At the r2SCAN+rVV10 level, monoclinic CsPO2S (space group P21/c) shows a density of 3.40 g/cm³, an energy above competing phases of 17 meV/atom and a cohesive energy of 4.55 eV/atom.